Calculated properties

We ran r²SCAN on a Zn atom (bonded to 3 O; to 5 O without the defect; 3.60 Å from the defect) at an O vacancy holding one H (charge +1; as H on metal; the missing O was bonded to 2 Ga and 1 Zn; nearest metals Ga at 1.7 Å, Zn at 2.0 Å, Ga at 2.9 Å, Zn at 3.1 Å and Ga at 3.4 Å) in amorphous Ga-Zn-O with Ga:Zn = 1:5 (remark: not checked against measurements; a learned potential made the glass; without the cell's charged background, about 0.2 eV higher per unit of positive charge; with the core hole its sign may differ) and found that its initial-state Zn 1s core-level binding energy shift relative to the Zn average in the defect-free film is 0.99 eV and its initial-state Zn 1s core-level shift (CLS) from the same atom's binding energy in the pristine structure is 0.71 eV.
We ran r²SCAN on a Zn atom (bonded to 4 O; 3.41 Å from the defect) at interstitial H (charge -1; as a hydroxyl; nearest metals Zn at 2.2 Å, Zn at 2.5 Å, Zn at 2.6 Å, In at 2.8 Å and In at 2.9 Å) in amorphous In-Zn-O with In:Zn = 1:2 (remark: not checked against measurements; a learned potential made the glass; it may ionize in a larger cell; metals trap two of the electrons, and in HSE06 such forms are almost never as stable as charge +1; without the cell's charged background, about 0.2 eV higher per unit of positive charge; with the core hole its sign may differ) and found that its initial-state Zn 1s core-level binding energy shift relative to the Zn average in the defect-free film is 0.00 eV and its initial-state Zn 1s core-level shift (CLS) from the same atom's binding energy in the pristine structure is 0.08 eV.
When a Zn atom (bonded to 4 O; 3.90 Å from the defect) at an O vacancy (charge 0; the missing O was bonded to 2 Ga and 1 Zn; nearest metals Ga at 1.5 Å, Ga at 1.7 Å, Zn at 2.6 Å, Zn at 3.2 Å and Ga at 3.6 Å) in amorphous Ga-Zn oxide (Ga:Zn = 2:1) is calculated with r²SCAN (remark: not checked against measurements; a learned potential made the glass; with the core hole its sign may differ), the initial-state Zn 1s core-level binding energy shift relative to the Zn average in the defect-free film is 0.25 eV and the initial-state Zn 1s core-level shift (CLS) from the same atom's binding energy in the pristine structure is -0.14 eV.
We ran r²SCAN on a Zn atom (bonded to 6 O; to 5 O without the defect; 2.76 Å from the defect) at interstitial H (charge -1; as a hydroxyl; nearest metals Zn at 2.5 Å, Zn at 2.7 Å, Zn at 2.8 Å, Zn at 2.8 Å and Ga at 3.0 Å) in amorphous In-Ga-Zn oxide (In:Ga:Zn = 1:1:4) (remark: not checked against measurements; a learned potential made the glass; metals trap two of the electrons, and in HSE06 such forms are almost never as stable as charge +1; without the cell's charged background, about 0.2 eV higher per unit of positive charge; with the core hole its sign may differ) and found that its initial-state Zn 1s core-level binding energy shift relative to the Zn average in the defect-free film is -0.48 eV and its initial-state Zn 1s core-level shift (CLS) from the same atom's binding energy in the pristine structure is -0.16 eV.